DFT results

Task: estimate the DFT-PBEsol result for Sc2HfTiN4 in R-3m.
Answer: volume 10.7 Å³/atom

Task: estimate the DD-RSH-CAM with spin-orbit coupling result for Y2CF2 in P-3m1.
Answer: computed excess of the least direct gap over the band gap by DD-RSH-CAM 0.19 eV

Task: estimate the r2SCAN+U result for NaUF4 in P3.
Answer: volume 13.8 Å³/atom

Task: estimate the linear response in r2SCAN result for orthorhombic LaRuRh2Si2 in No. 74 (spin-orbit: if heavy).
Answer: electron-phonon coupling λ in r2SCAN, with any correction for spin-orbit coupling 0.42

Q: What does DFT-r2SCAN give for bronze-phase titanium dioxide?
A: The density is 3.72 g/cm³, the energy above competing phases is -149 meV/atom and the cohesive energy is 6.78 eV/atom.
As measured, TiO2 (C2/m) has a density of 3.73 g/cm³ (TiO2(B), monoclinic). As measured, TiO2 (phase not stated) has a cohesive energy of 6.6193 eV per atom (atomization enthalpy from thermochemical formation enthalpies).

Q: What does DFT-r2SCAN give for monoclinic CuTa3O8 in No. 15?
A: The net moment is 0.00 μB/atom.

Q: What does r2SCANh give for La2WO6 in P31c?
A: The energy of formation is -3.19 eV/atom.
Experimentally, La2WO6 (phase not stated) has a formation enthalpy of -2807 kJ/mol.

Q: What does DFT-r2SCAN give for BaZn2Ga2N4 in P42/m?
A: The volume is 13.1 Å³/atom.